DFT results

Task: estimate the r²SCAN molecular dynamics result for the recoil ejection of HfCl from the surface of initially clean amorphous HfO₂ in which O is replaced by 2 Cl, 0.8 per square nanometre (HfCl (bridging ligands included) given a 20.46 eV kick normal to and out of the surface, 5 Hf-O and 1 Cl-Hf bonds to the surface, Hf lying 1.50 Å below the top atom, 1.19 nm² lateral cell, 0 K, one MD run, desorbing fragment = kicked atoms with retained ligands, minus any fragments that broke loose) (remark: a learned potential made the glass).
Answer: sphere-integrated spin magnetization of the escaping fragment at 13.7 fs 0.00 Bohr magnetons, sphere-integrated spin magnetization of the escaping fragment at 25.08 fs 0.00 Bohr magnetons, sphere-integrated spin magnetization of the escaping fragment at 39.47 fs 0.00 Bohr magnetons, sphere-integrated spin magnetization of the escaping fragment at 53.89 fs 0.00 Bohr magnetons, sphere-integrated spin magnetization of the escaping fragment at 69.73 fs 0.00 Bohr magnetons and sphere-integrated spin magnetization of the escaping fragment at 89.2 fs 0.00 Bohr magnetons

Q: What does r²SCAN molecular dynamics give for the recoil ejection of AlH from the surface of H/Al(111) at a coverage of 4.8 atoms/nm² (kick along the outward normal to the group AlH as a whole, which has 3 Al-Al and 2 Al-H bonds to the surface and whose Al lies 1.49 Å below the highest atom, 0.83 nm² cell at 0 K, one trajectory after a recoil of 1.689 eV, the departing fragment being the kicked atoms with any ligands that hung on them, less any that have broken away)?
A: The sphere-integrated spin magnetization of the escaping fragment at 16.19 fs is 0.00 Bohr magnetons, the sphere-integrated spin magnetization of the escaping fragment at 40.39 fs is 0.00 Bohr magnetons, the sphere-integrated spin magnetization of the escaping fragment at 79.67 fs is 0.00 Bohr magnetons and the sphere-integrated spin magnetization of the escaping fragment at 148.91 fs is 0.00 Bohr magnetons.

Task: estimate the r²SCAN molecular dynamics result for the recoil ejection of SiF from the surface of HF-modified (0.9 nm⁻²) reconstructed a-Si₃N₄ surface with NH₂ and NH (outward-normal kick to SiF (3× Si-N surface bonds, Si at −2.60 Å relative to the highest atom), 1.16 nm² cell area, 0 K, one trajectory, 17.08 eV recoil, fragment comprising the kicked atoms and ligands that remained bound to them, less any that dissociated) (remark: a learned potential made the glass).
Answer: sphere-integrated spin magnetization of the escaping fragment at 88.47 fs 0.00 Bohr magnetons, sphere-integrated spin magnetization of the escaping fragment at 113.37 fs 0.00 Bohr magnetons, sphere-integrated spin magnetization of the escaping fragment at 144.12 fs 0.00 Bohr magnetons and sphere-integrated spin magnetization of the escaping fragment at 182.4 fs 0.02 Bohr magnetons

Q: What does r²SCAN molecular dynamics give for the recoil ejection of GeCl from the surface of Cl-terminated Ge(100)-(2×1) (one Cl per dimer atom) (kick 25° from the outward normal at a random open azimuth to the group GeCl as a whole, which has 3 Ge-Ge bonds to the surface and whose Ge lies 2.03 Å below the highest atom, 1.28 nm² cell at 0 K, one trajectory after a recoil of 6.356 eV, the departing fragment being the kicked atoms with any ligands that hung on them, less any that have broken away)?
A: The sphere-integrated spin magnetization of the escaping fragment at 198.44 fs is 0.00 Bohr magnetons, the sphere-integrated spin magnetization of the escaping fragment at 242.41 fs is 0.00 Bohr magnetons, the sphere-integrated spin magnetization of the escaping fragment at 304.89 fs is 0.00 Bohr magnetons and the sphere-integrated spin magnetization of the escaping fragment at 354.01 fs is 0.00 Bohr magnetons.